First-principles data

When a neutral Ba vacancy in Ba2CaRuO6 [I4/m] (30-atom cell, from the pure elements) is calculated with DFT (PBEsol) (remark: not the ground state), the formation energy is 7.10 eV. We ran r2SCAN+SOC on the neutral Ir_{W} defect (site 2 of 2) in IrRh2W [Amm2] (pure-element reservoirs, 32-atom supercell) (remark: doubtful: it includes the strain energy of another functional's geometry) and found that its formation energy is 1.56 eV. When the neutral O_{i} defect in ordered PbSe0.25Te0.75 [Pmmm] (pure-element reservoirs, 32-atom supercell) is calculated with DFT (PBEsol), the formation energy is -0.60 eV. We ran SevenNet-l3i5 (machine-learned potential) on a neutral Ir vacancy (site 1 of 2) in Sc3IrO6 [R-3] (40-atom cell, from the pure elements) and found that its formation energy is -0.33 eV.